DFT results

* amorphous Ga2O3-SnO2-ZnO (molar ratio 24.2:42.2:33.5): r2SCAN+rVV10 (remark: a learned potential made the glass) ⟨Z*⟩ of Ga 3.05 e, ⟨Z*⟩ of O -2.05 e, ⟨Z*⟩ of Sn 4.02 e, ⟨Z*⟩ of Zn 2.19 e